Task: estimate the B3LYP-D4/C-PCM result for the second saddle point on the path by which Cl⁻ cleaves the In–O bond of the In₂O₃ model compound In(OH)₂(H₂O)-OIn(OH)₂(H₂O) in water (3 further explicit waters, etchant at 1 mol/L, a path on which the metal first binds the new group; at this point: In-O breaks).
Answer: In-O distance (bond to the leaving group) 2.939 Å and magnitude of the imaginary frequency 111 cm-1